Task: estimate the r²SCAN on r²SCAN+rVV10 geometries result for a surface O atom (bonded to H and Zr, and to Zr of the adsorbate; 0.2 Å above the adsorbate-free surface's top heavy atom) beside the adsorbed product of the step (O)2Zr(NEtMe)2* + H2O → (O)2Zr(NEtMe)(OH)* + HNEtMe (earlier: Zr(NEtMe)4 binds at O-H and loses NEtMe as HNEtMe, then the grafted group loses NEtMe as HNEtMe to another O-H) on hydroxylated monoclinic ZrO2(-111), with 4.5 bridging OH per nm² (coverage 0.75 per nm²) (remark: the product may have lower forms).
Answer: Bader charge on O in the ground state -1.35 e and Bader charge on O in the core-hole state, including the charge of the hole -0.84 e

Task: estimate the r²SCAN on r²SCAN+rVV10 geometries result for a surface O atom (bonded to H and 2 Al, and to Al of the adsorbate; level with the adsorbate-free surface's top heavy atom; one of 2 alike) beside the adsorbed product of the step O-H* + Al(OiPr)3 → O-Al(OiPr)2* + iPrOH on hydroxylated alpha-phase Al₂O₃ (0001) with 15.3 × 10¹⁴ bridging OH groups per cm² (coverage 0.73 per nm²) (remark: the product may have lower forms).
Answer: Bader charge on O in the ground state -1.52 e, Bader charge on O in the core-hole state, including the charge of the hole -0.93 e and highest minus lowest initial-state O 1s core-level shift (CLS) among like atoms 0.30 eV

Q: What does r²SCAN on r²SCAN+rVV10 geometries give for a surface O atom (bonded to O and 4 La; 2.2 Å below the adsorbate-free surface's top heavy atom) beside reacted F2 (split into 2 × F (on La)) on adsorbate-free hexagonal La₂O₃(0001) (coverage 0.83 per nm²) (remark: other products may be lower; a little less sure, as it converged slowly)?
A: The Bader charge on O in the core-hole state, including the charge of the hole is -0.44 e.

Task: estimate the r²SCAN on r²SCAN+rVV10 geometries result for an O atom (in C8H24GeO2SbSi2; bonded to C and Ge; accepting an H bond from O; one of 2 alike) of the adsorbed product of the step O-Ge(OMe)3* + Sb(SiMe3)3 → O-Ge(OMe)2(Sb(SiMe3)2)* + SiMe3(OMe) (earlier: Ge(OMe)4 binds at O-H and loses OMe as MeOH) on α-cristobalite SiO2(101) with 4.9 single silanols per nm² (coverage 0.61 per nm²) (remark: the product may have lower forms; less sure, as electrons probably drifted into a level that the hole pulls down).
Answer: Bader charge on O in the core-hole state, including the charge of the hole -0.70 e and number of electrons gained by the adsorbate on core-hole formation from Bader analysis, which overestimates the charge transfer 0.12

Task: estimate the DFT (r2SCAN) result for V(O)-P(Si) in hafnon (hafnium silicate) (charge -1).
Answer: Q_O (Bader, single atom at r = 4.6 Å from the defect centre) -1.44 e, Q_Hf (Bader, single atom at r = 5.4 Å from the defect centre) 2.72 e and Q_O (Bader, single atom at r = 6.2 Å from the defect centre) -1.50 e

Task: estimate the r²SCAN on r²SCAN+rVV10 geometries result for a surface O atom (bonded to H and 2 Hf; level with the adsorbate-free surface's top heavy atom) beside reacted hexafluoroacetylacetone (enol) (split into C5HF6O2 (on Hf and O) and H (on O)) on bare m-HfO₂(001) surface (coverage 0.95 per nm²) (remark: the surface is metastable, as it has a lower form; other products may be lower).
Answer: Bader charge on O in the ground state -1.33 e and Bader charge on O in the core-hole state, including the charge of the hole -0.81 e

Task: estimate the r²SCAN on r²SCAN+rVV10 geometries result for a surface O atom (bonded to H and Zn, and to Sn of the adsorbate; donating an H bond to O; 0.6 Å above the adsorbate-free surface's top heavy atom) beside the adsorbed product of the step O-H* + Sn(iPr)(NMe2)3 → O-Sn(iPr)(NMe2)2* + HNMe2 on hydroxylated wurtzite ZnO(0001), with 5.6 bridging OH per nm² (coverage 0.92 per nm²) (remark: the slab has an unscreened polarization field; the product may have lower forms).
Answer: Bader charge on O in the ground state -1.32 e and Bader charge on O in the core-hole state, including the charge of the hole -0.86 e

Q: What does DFT (r2SCAN) give for Ga on Hf's site next to N on O's site in HfZrO4 in Pc (polar orthorhombic phase, Hf and Zr in alternate (001) planes, charge +2, on the O site with 2 Hf at 2.12 to 2.24 Å and 2 Zr at 2.15 to 2.26 Å)?
A: The 2-atom average of the O net atomic charge (Bader) at 2.0 Å from the defect center is -0.91 e, the Q_O (Bader, single atom at r = 2.2 Å from the defect centre) is -1.35 e, the Q_O (Bader, single atom at r = 2.6 Å from the defect centre) is -1.34 e, the Q_O (Bader, single atom at r = 2.7 Å from the defect centre) is -1.31 e, the Q_O (Bader, single atom at r = 2.8 Å from the defect centre) is -1.32 e and the Q_Zr (Bader, single atom at r = 2.9 Å from the defect centre) is 2.65 e.

Task: estimate the DFT (r2SCAN) result for V(O)-Na(Mg) in magnesium oxide (MgO) (charge +1).
Answer: 4-atom average of the O net atomic charge (Bader) at 2.4 Å from the defect center -1.65 e, 4-atom average of the Mg net atomic charge (Bader) at 2.5 Å from the defect center 1.65 e, 4-atom average of the O net atomic charge (Bader) at 3.1 Å from the defect center -1.68 e, Q_O (Bader, single atom at r = 3.2 Å from the defect centre) -1.65 e, Q_Mg (Bader, single atom at r = 3.4 Å from the defect centre) 1.65 e and 4-atom average of the O net atomic charge (Bader) at 3.7 Å from the defect center -1.68 e

Q: What does DFT (r2SCAN) give for Sn(Ga)-Li(Ga) in beta-gallium oxide (charge -1, on the Ga site with 6 O at 1.94 to 2.07 Å)?
A: The Q_O (Bader, single atom at r = 3.3 Å from the defect centre) is -1.31 e, the 2-atom average of the O net atomic charge (Bader) at 3.4 Å from the defect center is -1.31 e, the Q_O (Bader, single atom at r = 3.5 Å from the defect centre) is -1.31 e, the Q_Ga (Bader, single atom at r = 4.0 Å from the defect centre) is 2.00 e, the Q_Ga (Bader, single atom at r = 4.4 Å from the defect centre) is 1.99 e and the Q_Ga (Bader, single atom at r = 4.7 Å from the defect centre) is 2.00 e.

Q: What does DFT (r2SCAN) give for an O atom (bonded to 2 Hf at 2.03 to 2.16 Å and 1 Zr at 2.05 Å; 2.9 Å from the defect's centre; 4.2 Å into the orthorhombic Hf0.5Zr0.5O2 from the electrode's outer plane that the polarization points away from) at Al on Zr's site (3.1 Å into the orthorhombic Hf0.5Zr0.5O2 from the electrode's outer plane that the polarization points away from) in a stack of TiN(111)–orthorhombic Hf₀.₅Zr₀.₅O₂–TiN(111) sandwich structure with its oxygen content raised by 5.6 atoms/nm² (remark: one small model of the interface; the oxide has a head-to-head domain wall)?
A: The Bader charge on O in the ground state is -1.32 e and the occupancy gain of the atom carrying the core hole (states within about ±1 eV of EF) is 0.00.

Task: estimate the DFT (r2SCAN) result for Oᵢ-Mo(In) in c-indium oxide (charge +1, on the In site with 6 O at 2.13 to 2.23 Å, atom: O with 1 Mo at 1.92 Å and 3 In at 2.27 to 2.38 Å, 1.9 Å from the defect).
Answer: ground-state Bader charge of O -1.19 e and defect-induced change in the Bader charge on oxygen 0.10 e

Q: What does DFT (r2SCAN) give for V(O)-Al(Sc) in cubic scandium oxide (charge +2, on the Sc site with 6 O at 2.08 to 2.16 Å, atom: O with 1 Al at 1.92 Å and 3 Sc at 2.07 to 2.27 Å, 1.9 Å from the defect)?
A: The ground-state Bader charge of O is -1.50 e and the defect-induced change in the Bader charge on oxygen is -0.12 e.

Task: estimate the DFT (r2SCAN) result for an added oxygen atom in amorphous Ti₃₅Al₁₅N₅₀ (in one cell, at the highest saddle of the easiest endless path, with nearby atoms Al 1.75, Al 1.81, Al 1.93, Al 2.18 Å away) (remark: a learned potential made the glass).
Answer: Bader atomic charge q(O) -1.69 e, O partial volume (approx.) 9.3 Å^3 and maximum host-atom displacement d_max (found for nitrogen) 0.89 Å

Q: What does r²SCAN on r²SCAN+rVV10 geometries give for a surface O atom (bonded to 2 Sn, and to Zn of the adsorbate; 0.7 Å below the adsorbate-free surface's top heavy atom; one of 2 alike) beside the adsorbed product of the step O-H* + O-ZnEt* → (O)2Zn* + C2H6 (earlier: ZnEt2 binds at O-H and loses Et as C2H6) on hydroxylated rutile SnO₂(110) (OH_t 4.7 nm⁻², OH_br 4.7 nm⁻²) (coverage 0.78 per nm²) (remark: the product may have lower forms)?
A: The Bader charge on O in the ground state is -1.26 e and the Bader charge on O in the core-hole state, including the charge of the hole is -0.78 e.

Task: estimate the r²SCAN on r²SCAN+rVV10 geometries result for an O atom (bonded to H and C, and to Ti of the surface; donating an H bond to F) of intact adsorbed EtOH on fluorine-terminated anatase TiO₂(101) with 5.2 terminal and 5.2 bridging F atoms per square nanometre (coverage 0.86 per nm²).
Answer: Bader charge on O in the ground state -1.18 e, Bader charge on O in the core-hole state, including the charge of the hole -0.74 e and number of electrons gained by the adsorbate on core-hole formation from Bader analysis, which overestimates the charge transfer 0.21

Task: estimate the DFT (r2SCAN) result for an O atom (bonded to 1 Ti at 1.92 Å, 1 Mo at 2.01 Å and 1 Hf at 2.05 Å; bonded to the added Ti; 1.9 Å into the monoclinic HfO2(010) from the electrode's outer plane) at Ti on Hf's site (3.2 Å into the monoclinic HfO2(010) from the electrode's outer plane) in a stack of (010)-oriented monoclinic HfO₂ between (110)-oriented molybdenum electrodes with an additional 5.6 oxygen atoms per square nanometre (remark: one small model of the interface).
Answer: Bader charge on O in the ground state -1.21 e and occupancy gain of the atom carrying the core hole (states within about ±1 eV of EF) -0.02

Task: estimate the r²SCAN on r²SCAN+rVV10 geometries result for an O atom (in C3H7O; bonded to C, and to 3 Ti of the surface) of reacted iPrOH (split into C3H7O (on Ti) and H (on Ti)) on bare Ti(0001) slab (coverage 0.84 per nm²) (remark: other products may be lower).
Answer: Bader charge on O in the ground state -1.27 e, Bader charge on O in the core-hole state, including the charge of the hole -0.79 e and number of electrons gained by the adsorbate on core-hole formation from Bader analysis, which overestimates the charge transfer 0.42

Q: What does r²SCAN on r²SCAN+rVV10 geometries give for an O atom (bonded to 2 H, and to Si of the surface) of intact adsorbed H2O on bare β-Si3N4(10-10) (coverage 0.76 per nm²)?
A: The Bader charge on O in the ground state is -1.42 e.